* aqueous [Ga(H2NSO3)(H2O)5]²⁺, octahedral, singlet, ligand bound by 1 sulfuryl O; ligand, in any protonation state: sulfamate: B3LYP-D4/C-PCM with no outer waters bond length from Ga to the ligand's sulfuryl O 1.977 Å, distance from Ga to the nearest coordinated water oxygen 1.993 Å, longest Ga–water bond distance 2.007 Å